First-principles data

1. LiCu<sub>3</sub> intermetallic (R-3m): DFT-HSE06 K<sub>0</sub> 84 GPa
2. Li<sub>4</sub>SrBi<sub>2</sub> intermetallic (R-3m): DFT-HSE06 calculated band gap 0.97 eV
3. MgZrNi<sub>2</sub>Bi<sub>2</sub> intermetallic (I-42d): r²SCAN0 calculated band gap 0.99 eV
4. palladium platinum germanide (PdPtGe) (I-4m2): DFT-PBEsol K<sub>0</sub> 182 GPa
5. PdAuIn intermetallic (R-3m), (11-20) facet, 6.6 Å film: DFT-r2SCAN DOS within ~0.2 eV of E<sub>F</sub> 0.315 states/eV per atom
6. zirconium niobium molybdenum nitride (ZrNb<sub>2</sub>MoN<sub>4</sub>) (P3m1), neutral nitrogen-site vacancy (next to 3 Mo and 3 Nb), 32-atom cell: MS1 DOS within ~0.4 eV of E<sub>F</sub> 0.408 states/eV per atom
7. RuAsTe (001) surface (P2<sub>1</sub>/c), 8.8 Å film: DFT-PBEsol workfunction 4.59 eV
8. BaZnGa intermetallic (P6<sub>3</sub>/mmc): DFT-r2SCAN DOS within ~0.4 eV of E<sub>F</sub> 0.789 states/eV per atom
9. Ti<sub>3</sub>Cu<sub>2</sub>Al<sub>4</sub> intermetallic (C2/m), (010) facet, 8.5 Å film: DFT-HSE06 (remark: doubtful: it includes the strain energy of another functional's geometry) surface formation energy 1.81 J m-2
10. Al<sub>4</sub>Ga<sub>2</sub>As<sub>3</sub>Sb<sub>3</sub> (Pm), neutral aluminum-site vacancy (site 3 of 4), 24-atom cell, from the pure elements: r²SCAN+D3(BJ)-ATM (remark: doubtful) ΔE<sub>f</sub> 2.36 eV
11. Ti<sub>4</sub>NiAl<sub>7</sub> intermetallic (Immm), (001) facet, 18.0 Å film: DFT-r2SCAN surface formation energy 1.81 J m-2
12. scheelite-type CaMoO4 (I41/a), Hf substituting for Ca, 1 in 4: DD-PBE0 (remark: doubtful: the result may have an error that comes from the set-up or the analysis) highest spin moment of any atom 0.521 Bohr magnetons
13. PdNiAuIn<sub>2</sub> intermetallic (P3m1), (11-20) facet, 8.8 Å film: DFT-PBEsol workfunction 4.54 eV
14. lead iron hafnium oxide (PbFe<sub>2</sub>HfO<sub>6</sub>) (Pmn2<sub>1</sub>), (010) facet, 11.1 Å film: DFT-HSE06 (remark: not the ground state) ionization energy 5.71 eV
15. HfZr3N4O2 (Amm2): DFT-r2SCAN enthalpy of mixing ΔH<sub>mix</sub> from the I4/mmm end members Zr<sub>2</sub>N<sub>2</sub>O and Hf<sub>2</sub>N<sub>2</sub>O 1.267 meV per atom
16. scandium palladium germanide (Sc<sub>2</sub>Pd<sub>2</sub>Ge<sub>3</sub>) (Cmcm), (110) facet, 7.8 Å film: DFT (LDA) (remark: doubtful: it includes the strain energy of another functional's geometry) surface formation energy 1.55 J m-2
17. Ga<sub>4</sub>InAs<sub>4</sub>Sb (Cm): PET-OMat-S (machine-learned potential) minimum optical phonon frequency ω<sub>min</sub> at the Γ point (imaginary modes negative) 50.62 cm⁻¹
18. CsKCd2Sb2 (P-3m1), (11-20) surface, 7.2 Å film: TASK ionization energy 3.66 eV
19. Pt<sub>3</sub>RhNi<sub>2</sub>Al<sub>6</sub> intermetallic (I4mm): DFT-r2SCAN K<sub>0</sub> 181 GPa
20. In<sub>2</sub>AlGa<sub>2</sub>As<sub>4</sub>Bi (C222<sub>1</sub>): DFT-r2SCAN density ρ 5.610 g/cm3, average nearest-neighbor distance 2.544 Å, cell length a 5.976 Å, lattice parameter b 30.02 Å, c 5.972 Å, avg. distance from Al to its 4 NNs 2.593 Å
21. ScZrZn2 (Cmcm): DFT-r2SCAN mean atomic volume 18.4 Å^3/atom
22. MgCd4S5 (I-4m2), (100) surface, 8.2 Å film: N12-SX calculated smallest direct gap 2.968 eV
23. Ta<sub>12</sub>FeOsRu<sub>2</sub> intermetallic (Cm): DFT-HSE06 calculated band gap 0.00 eV
24. YKSiSe<sub>3</sub>S (P2<sub>1</sub>): MACE-MPA-0 (machine-learned potential) Hill-averaged shear modulus G<sub>H</sub> 11.68 GPa, Young's modulus (Voigt–Reuss–Hill average) 29.65 GPa, ω<sub>max</sub>(Γ) of the simulation cell 489.5 cm⁻¹, enthalpy of mixing ΔH<sub>mix</sub> from the P21 end members KYSiS<sub>4</sub> and KYSiSe<sub>4</sub> 2.614 meV per atom, polycrystalline Poisson's ratio ν (Hill average) 0.269, aggregate compressional wave velocity V<sub>P</sub> 3.219 km/s